Simulation summary

H/Si(100)-(2×1) with one H at each end of every dimer, reaction Si-H* + TaF5 → Si-TaF4* + HF (ligand exchange on a hydrogen-ended surface), 1.18 nm² surface cell by HSE06-D3(BJ)//r2SCAN+rVV10 (remark: its k-points omit Γ, so the gap may be too wide) → lowest unoccupied level of the slab (after the step, with any gaseous product gone, relative to vacuum) -3.58 eV
α-cristobalite SiO2(101) surface with 4.9 single silanol groups/nm², reaction OH* + AcOH → OAc* + H2O (surface group's replacement), 1.63 nm² surface cell by HSE06-D3(BJ)//r2SCAN+rVV10 → lowest unoccupied level of the slab (after the step, with any gaseous product gone, relative to vacuum) -1.31 eV
Ge(111) surface with each topmost Ge atom bonded to one H atom, etch step (*Ge)GeH2F + HCl(g) → *GeH + GeH2ClF(g) (HCl breaking the last Ge-Ge back bond), 1.25 nm² supercell by r2SCAN+rVV10 (remark: its k-points omit Γ, so the gap may be too wide) → lowest unoccupied level of the slab (after the step, with any gaseous product gone, relative to vacuum) -3.20 eV
Si0.5Ge0.5(100)-(2×1), with one H on each dimer atom, etch step (*GeH)(*Si)2Si(OH) + H2O(g) + H2O(g) → (*GeH)(*Si)Si(OH)2 + *SiH + H2O(g) (H2O breaking the Si-Si back bond, with a second H2O as the proton's relay), at the Si that starts bonded to O at 1.66, Si at 2.35, Si at 2.36 and Ge at 2.47 Å, whose 2.36 Å bond breaks, 1.22 nm² cell by r2SCAN+rVV10 (remark: its k-points omit Γ, so the gap may be too wide; one random arrangement of the alloy) → lowest unoccupied level of the slab (after the step, with any gaseous product gone, relative to vacuum) -3.21 eV